{"formula": "W2KO4F5", "sg": "C2/c", "xc": "HSE06+D3", "calculated electronic band gap [eV]": 4.4}
{"formula": "Na6VO4(O2)2", "sg": "P21/m", "xc": "r2SCAN meta-GGA", "calculated electronic band gap [eV]": 0.5}
{"formula": "SbAsI6", "sg": "R3", "xc": "HSE06 hybrid DFT", "calculated electronic band gap [eV]": 2.6}
{"formula": "ZnSeO3 (zinc selenite)", "sg": "Pnma", "xc": "HSE06 hybrid DFT", "calculated electronic band gap [eV]": 5.2}